Calculated properties

ZnAlPSe (R3m, #160), As_Se center by the study of a defect (r2SCAN, against HSE06's band edges, with one trapped carrier's self-interaction removed) => defect's formation energy in mid-gap, under the growth that favours it 0.20 eV
ZrGe7F32 (I-43m) by HSE06 => theoretical band gap 7.63 eV
YCuTe2 (P2/m) by r2SCAN => density 6.03 g/cm³, energy above competing phases 24 meV/atom, cohesive energy 4.21 eV/atom
Cu3In2GaSe6 (C2, #5) by HSE06 with spin-orbit coupling where it matters, averaged at 300 K, over all directions => mean hole mass in HSE06 0.75 mₑ
MnIrO4 (I41md) by r2SCANh => theoretical band gap 0.96 eV
HfMn2Ga5 (I4/mmm, #139) by r2SCAN => formation energy -0.32 eV/atom
LiGe3AsTe5 (R3m, #160) by optB86b-vdW => net magnetic moment 0.00 μB/atom
awaruite (FeNi3), (110) face by r2SCAN => surface energy 2.64 J/m2